Computed values

## zinc-blende indium monophosphide, N_P-Vac_P, charge +1, C1 symmetry, local vibrational mode: the 2nd highest of 3
RPBE at r2SCAN's lattice results
remark: the structure may be metastable in r2SCAN
vibrational wavenumber in the harmonic approximation using a cell with 64 sites and a single k point: 421 cm⁻¹

## α-cristobalite SiO2(101) with 4.9 single silanols per nm², band of the antisymmetric deformation of CH3 bonded to N (mixed with the umbrella of CH3 bonded to N; 12 modes per cell) at the reacting site after the step B-O-H* + Hf(NMe2)4 → B-O-Hf(NMe2)3* + HNMe2 (earlier: BCl3 binds at O-H and loses Cl as HCl, then H2O replaces the grafted group's Cl with OH, releasing HCl (twice)), 1.6 nm² cell
rev-vdW-DF2 results
remark: such values missed their lab check in r2SCAN+rVV10; the product may have lower forms
harmonic freq. (intensity-weighted avg.): 1438 cm⁻¹

## bare (111)-oriented Rh, band of the rock of CH3 bonded to three Rh (2 modes per cell) at the reacting site after the step InMe3 → InMe2* + Me*, simulation cell of 1.0 nm²
PBEsol results
remark: such values missed their lab check in r2SCAN+rVV10; the product may have lower forms
harmonic freq. (intensity-weighted avg.): 444 cm⁻¹

## monoclinic hafnium(IV) oxide, S_O-Sn_Hf, charge +4, at a 3-fold site of O, C1 symmetry, local vibrational mode: the 2nd highest of 2, mainly a stretch of O-S
RPBE at r2SCAN's lattice results
remark: its lab check passed, but had no case like this
harm. freq.: 837 cm⁻¹

## (0001)-oriented α-Al2O3 with a bare surface, band of the Si-O stretch of O bonded to three Al and Si (mixed with the symmetric Al-O stretch of O bonded to three Al and Si; one mode per cell) at the reacting site after the step SiMe3(NMe2) → SiMe3* + NMe2*, simulation cell of 1.4 nm²
rev-vdW-DF2 results
remark: such values missed their lab check in r2SCAN+rVV10; other bonds also changed, which the equation doesn't show; the product may have lower forms; less sure, as it couples to atoms that were held
harm. freq.: 685 cm⁻¹

## bare (110)-oriented Mo, band of the rock of CH3 bonded to three Mo (the higher in wavenumber of 2 such; one mode per cell) at the reacting site after the step OMe* → O* + CH3* (earlier: OMe is adsorbed alone), simulation cell of 1.1 nm²
rev-vdW-DF2 results
remark: such values missed their lab check in r2SCAN+rVV10; the product may have lower forms
harm. freq.: 646 cm⁻¹

## β-Si3N4(0001) covered with NH2 (6.0 nm⁻²) and NH (6.0 nm⁻²), band of the symmetric N-H stretch of NH2 bonded to Hf (the higher in wavenumber of 2 such; one mode per cell) at the reacting site after the step N-HfCl2(NH2)* + NH3 → N-HfCl(NH2)2* + HCl (earlier: HfCl4 binds at N-H and loses Cl as HCl, then NH3 replaces the grafted group's Cl with NH2, releasing HCl), simulation cell of 1.5 nm²
r2SCAN+rVV10 results
remark: such values missed their lab check in r2SCAN+rVV10; the product may have lower forms
harm. freq.: 3490 cm⁻¹
anharmonic wavenumber ν̃_anh (Morse approximation): 3331 cm⁻¹
harmonic vibrational frequency upon H-to-D isotopic substitution: 2524 cm⁻¹

## bare GaAs(110) surface, band of the antisymmetric C-H stretch of CH3 bonded to Si (6 modes per cell) at the reacting site after the step SiMe3(NMe2) → SiMe3* + NMe2*, simulation cell of 1.4 nm²
rev-vdW-DF2 results
remark: the product may have lower forms
harmonic freq. (intensity-weighted avg.): 3002 cm⁻¹

## a-InGaZnO4 (6.9 OH/nm²), band of the wag of SiH2 bonded to N and O (mixed with the scissor of SiH2 bonded to N and O; one mode per cell) at the reacting site before the step O-H* + O-SiH2(NEt2)* → (O)2SiH2* + HNEt2 (earlier: SiH2(NEt2)2 binds at O-H and loses NEt2 as HNEt2), simulation cell of 1.2 nm²
rev-vdW-DF2 results
remark: such values missed their lab check in r2SCAN+rVV10; one small patch, and a learned potential made the glass
harm. freq.: 925 cm⁻¹

## 4H-SiC(0001) with one Si–OH bond at every outermost Si atom, band of the O-H stretch of weakly hydrogen-bonded OH bonded to Si (one mode per cell) at the reacting site after the step O-H* + Hf(NMe2)4 → O-Hf(NMe2)3* + HNMe2, simulation cell of 1.0 nm²
rev-vdW-DF2 results
remark: an idealized termination; the product may have lower forms
harm. freq.: 3574 cm⁻¹

## diamond-cubic germanium, Al_Ge-Li_i, at the measured lattice, charge 0, C3v symmetry, local vibrational mode: the highest of 4, shared by the defect's Al and Li
PBEsol results
vibrational wavenumber in the harmonic approximation using a cell with 64 sites and a single k point: 440 cm⁻¹

## α-gallium mononitride, Al_Ga-Vac_Ga, charge -2, C1 symmetry, further mode above the host's phonon bands: the highest of 4, largest on an N with 3 Ga as neighbours
r²SCAN results
harm. freq.: 782 cm⁻¹

## bare (0001)-oriented Ru, band of the W-F stretch of F bonded to Ru and W (2 modes per cell) at the reacting site after the step WF4* → WF3* + F* (earlier: WF6 dissociates at its bond to F, then the fragment gives F to the face), simulation cell of 1.0 nm²
PBEsol results
remark: such values missed their lab check in r2SCAN+rVV10; the product may have lower forms
harmonic freq. (intensity-weighted avg.): 503 cm⁻¹

## (110)-oriented silicon with hydrogen surface termination outside the reaction site, band of the twist of GeH2 bonded to Ge and Si (one mode per cell) at the reacting site after the step Ge2H6(g) → Ge2H5* + H* (at two bonded surface atoms (bare Si and bare Si)), simulation cell of 1.3 nm²
PBEsol results
remark: the product may have lower forms
harm. freq.: 611 cm⁻¹

## ZnTe (zinc telluride) (F-43m, cubic), Al_Zn-P_Te, charge 0, C3v symmetry, local vibrational mode: the 3rd highest of 6 found about its light atoms, 2-fold degenerate
r²SCAN results
remark: the defect has a further local mode, which wasn't calculated; further local modes may be missing
harm. freq.: 275 cm⁻¹
vibrational wavenumber in the harmonic approximation using a cell with 64 sites and a single k point: 276 cm⁻¹

## tungstenite (tungsten(IV) sulfide) (P6_3/mmc, hexagonal), Vac_S-H_i, 2H polytype, at the measured lattice, charge -1, C3v symmetry, local vibrational mode: the 2nd highest of 2, 2-fold degenerate
r²SCAN results
remark: the ground state's spin is unsure
harm. freq.: 498 cm⁻¹
harmonic vibrational wavenumber (fewer displacements, as in the comparison of functionals): 500 cm⁻¹

## bare (111)-oriented Ir, band of the rock of CH2 bonded to C and Ir (mixed with the skeletal bend at C bonded to three C and Ru; twist of CH2 bonded to C and Ir; one mode per cell) at the reacting site after the step Ru(EtCp)2 → C14H17Ru* + H* (Ru(EtCp)2 dissociates at a C-H bond of an ethyl's CH3), simulation cell of 1.0 nm²
rev-vdW-DF2 results
remark: such values missed their lab check in r2SCAN+rVV10; the product may have lower forms
harm. freq.: 743 cm⁻¹

## wurtzite aluminium nitride, C_Al defect, charge +2, Cs symmetry, local vibrational mode: the 2nd highest of 3
HSE06 at r2SCAN's lattice results
harm. freq.: 1133 cm⁻¹

## zinc-blende AlAs (F-43m), vacancy of Al next to interstitial H, charge 0, C3v symmetry, local vibrational mode: the 2nd highest of 2, a bend or wag of H across its bond to As, 2-fold degenerate
PBEsol at r2SCAN's lattice results
remark: the ground state's spin is unsure
vibrational wavenumber in the harmonic approximation using a cell with 64 sites and a single k point: 515 cm⁻¹

## zinc-blende gallium monophosphide, P_Ga defect, charge 0, C3v symmetry, local vibrational mode: the 2nd highest of 3, mostly of atoms other than the defect's P, 2-fold degenerate, in a phonon gap
HSE06 at r2SCAN's lattice results
remark: its lab check passed, but had no case like this
vibrational wavenumber in the harmonic approximation using a cell with 64 sites and a single k point: 322 cm⁻¹